{"formula": "a-InGaZnO (In:Ga:Zn = 5:1:3)", "case": "In atom (bonded to 5 O at 2.07 to 2.21 Å), defect-free, quenched sample 4", "xc": "r²SCAN with semicore states", "remark": "such values missed their lab check, which had only other elements; a learned potential made the glass", "quadrupole coupling C_Q of ¹¹⁵In [MHz]": 173}
{"formula": "gas-phase reaction Ca(OEt)2 → Ca(OH)(OEt) + C2H4", "xc": "transition-state theory on ωB97M-V//PBE0-D3(BJ)", "remark": "not checked against measurements", "log10 of the high-pressure rate constant in s⁻¹ (200 °C)": -15.7, "log10 of the high-pressure rate constant in s⁻¹ (300 °C)": -10.6, "log10 of the high-pressure rate constant in s⁻¹ (400 °C)": -7.0}
{"formula": "aqueous half-reaction [Cu(CO3)(H2O)4] + e⁻ ⇌ [Cu(CO3)(H2O)]⁻ + 3 H2O", "case": "ligand, in any protonation state: carbonate", "xc": "PBE0-D3(BJ)/SMD//B3LYP-D4 with 12 explicit outer waters", "remark": "the method's mean absolute error on like measurements is 0.19 V", "standard reduction potential vs SHE [V]": 0.01}
{"formula": "the aqueous equilibrium [NbO(OH)3(H2O)2] + C2H4O2 ⇌ [NbO(C2H3O2)(OH)2(H2O)] + 2 H2O", "case": "ligand, in any protonation state: acetate", "xc": "r²SCAN-D4/SMD//B3LYP-D4 with 12 explicit outer waters", "remark": "not checked against measurements, and ωB97M-V/SMD's mean absolute error on binding constants is 1.8 log units", "log10 of the equilibrium constant at 25 °C": 0.6}
{"formula": "gas-phase reaction AlCl2(OtBu) → AlCl2(OH) + Me2C=CH2", "xc": "CCSD(T)//PBE0-D3(BJ)", "remark": "not checked against measurements", "reaction enthalpy at 298 K [kJ/mol]": 58.7}
{"formula": "isolated system of one neutral hydrogen atom and one neutral argon atom", "case": "lowest electronic state found, relative to the separate atoms", "xc": "scalar-relativistic MP2", "remark": "not checked against measurements", "interaction energy (0.05 Å apart) [eV]": 3726.9, "interaction energy (0.07 Å apart) [eV]": 2390.8, "interaction energy (0.1 Å apart) [eV]": 1433.1, "interaction energy (0.125 Å apart) [eV]": 1013.7, "interaction energy (0.15 Å apart) [eV]": 753.3, "interaction energy (0.2 Å apart) [eV]": 462.9}
{"formula": "a shorted capacitor of polar (Pca21) HfO2 (001) between Ti-ended TiN(111) electrodes", "case": "6 cation planes thick, rock-salt TiN strained to fit the film, abrupt single-domain model, polarization counted from cubic fluorite", "xc": "TASK on r²SCAN+rVV10 geometries", "remark": "the same calculation in HSE06 missed its lab check; the film is so thin that its interfaces distort its middle", "electron barrier (interface that the polarization points away from) [eV]": 1.50, "electron barrier (interface that the polarization points toward) [eV]": 1.58, "hole barrier (interface that the polarization points away from) [eV]": 4.32, "hole barrier (interface that the polarization points toward) [eV]": 4.24}
{"formula": "baddeleyite-type HfO₂", "case": "Hf-site As, charge -1", "xc": "DFT-r2SCAN", "on-site force constant of As (softest direction) [eV/Å²]": 17.6, "on-site force constant of As (intermediate direction) [eV/Å²]": 20.5, "on-site force constant of As (stiffest direction) [eV/Å²]": 24.2}
{"formula": "removal of NH₂ from gaseous TiCl₃(NH₂) to leave TiCl₃", "xc": "r²SCAN-D4//ωB97X-D3(BJ)", "remark": "not checked against measurements", "bond dissociation energy at 0 K [eV]": 3.49}
{"formula": "gas-phase reaction SiCl3OCH(CH3)2 → SiCl3OC(CH3)2 + H", "xc": "ωB97M(2)//PBE0-D3(BJ)", "remark": "not checked against measurements", "reaction enthalpy at 298 K [kJ/mol]": 404.9}
{"formula": "methylated amorphous SiO₂ with 2.8 Si-CH₃/nm² and 1.4 OH/nm² (model of SiOCH)", "case": "reaction AlH3(NMe3) → AlH3* + NMe3 (AlH3(NMe3) = trihydrido(trimethylamine)aluminium), 1.45 nm² cell", "xc": "rev-vdW-DF2//r²SCAN+rVV10", "remark": "r2SCAN+rVV10 missed its lab check on barriers; one patch of a glass that a learned potential made; the saddle may be that of another motion; the slab may have a lower form", "activation barrier (from the adsorbed state) [eV]": 0.85, "transition-state energy (relative to the separated reactants) [eV]": 0.10}
{"formula": "CuAu-I ordered InGaAs2", "sg": "P-4m2", "case": "O on As's site, In and Ga in alternate (001) planes (the real alloy is mostly random), charge +1, Cs symmetry", "xc": "HSE06 at r²SCAN's lattice", "bond length O-Ga (at the defect, 64-site cell, one k-point) [Å]": 1.938}